Calculated properties

Within HSE06 on r2SCAN geometries, an In atom (neighbours O at 2.02, 2.03, 2.05, 2.21 and 2.44 Å; nearest metal Ga at 3.14 Å; 4.86 Å from the defect) at an O vacancy (charge +1; the missing O was bonded to 2 In and 2 Ga; nearest metals Ga at 1.9 Å, In at 2.1 Å, Ga at 2.5 Å, In at 2.6 Å and Ga at 3.4 Å) in low-density a-InGaZnO4 (ρ = 5.53 g/cm³) (remark: a learned potential made the glass; this form is never the stable one in HSE06) is found to have a l = 0 component of the spin population in the atom's PAW augmentation sphere of 0.004 electrons, a p-electron spin moment of the atom within its PAW sphere of 0.003 electrons and a d contribution to the atomic spin moment inside the PAW sphere of 0.000 electrons.